intermetallic Y5Ir4In (space group #123), (110) facet, 9.4 Å film; N12 (remark: doubtful); D(E) averaged from about 0.2 eV below to about 0.2 eV above E_F: 0.646 states/eV per atom
intermetallic Ta8Nb3 (space group #12), (110) facet, 8.9 Å film; hybrid DFT (HSE06); D(E) averaged from about 0.2 eV below to about 0.2 eV above E_F: 0.870 states/eV per atom
intermetallic NbRh (space group #51); HISS; D(E) averaged from about 0.4 eV below to about 0.4 eV above E_F: 0.691 states/eV per atom
Zr2Ta3Si4 (zirconium tantalum silicide) (space group #14), (010) facet, 13.6 Å film; DFT (PBEsol); D(E) averaged from about 0.2 eV below to about 0.2 eV above E_F: 0.486 states/eV per atom
Y4InSe3 (yttrium indium selenide) (space group #139); PET-MAD-S 1.6 (machine-learned potential); cell volume per atom: 26.0 Å³/atom
MnI4 (manganese iodide) (space group #2); optB88-vdW (remark: doubtful: the moment doesn't fit the electron count, so bands are partly filled on this k-mesh); largest on-site spin moment: 3.201 μB
plutonium dihydride (space group #225); HSE12 (remark: not the ground state); D(E) averaged from about 0.4 eV below to about 0.4 eV above E_F: 0.461 states/eV per atom; spin polarization near E_F: 85.66 %; largest on-site spin moment: 4.586 μB
AgVF6 (silver vanadium fluoride) (space group #148), Au-for-Ag substitution, 1 in 4; DFT (r2SCAN); unit cell dimension a: 5.138 Å; mean dopant–neighbour distance over the 6 closest atoms: 2.381 Å; volume change per atom: 0.017 %
Sr2ZnNSb (space group #11), Cd-for-Zn substitution, 1 in 8; DFT (r2SCAN); energy of substitution: 0.73 eV
Sn2GeSi (space group P63mc), neutral Si-on-Sn antisite (next to 1 Si and 3 Sn), 32-atom cell; hybrid DFT (HSE06); D(E) averaged from about 0.4 eV below to about 0.4 eV above E_F: 0.133 states/eV per atom
InBi2Se4 (indium bismuth selenide) (space group #166), isolated sheet, 2 layers; DFT-LDA; theoretical energy gap: 0.00 eV
intermetallic MgSc3Ru2 (space group #123), (110) facet, 9.1 Å film; DFT (PBEsol); specific surface energy: 1.70 J m⁻²
In3GaPAs3 (space group #8), (010) facet, 8.4 Å film; HSEsol; theoretical E_g^dir: 1.654 eV
Fr4AuCl3 (francium gold chloride) (space group #65), neutral native Au interstitial, 32-atom cell, from the pure elements; AM05 (remark: doubtful: it includes the strain energy of another functional's geometry); energy of formation: 1.49 eV
La4As2TeS (space group Imma), neutral Te vacancy, 32-atom cell, from the pure elements; DFT (r2SCAN); energy of formation: 4.26 eV
Cs3CoH6 (cesium cobalt hydride) (space group #225); SevenNet-0+D3(BJ) (machine-learned potential); cell volume per atom: 18.2 Å³/atom